DFT results

1. tetragonal ordered Hf0.75Ti0.25O2 (I-42m, No. 121): WC (remark: doubtful: it includes the strain energy of another functional's geometry) mixing enthalpy with respect to P42/nmc HfO2 and P42/nmc TiO2 -27.48 meV atom⁻¹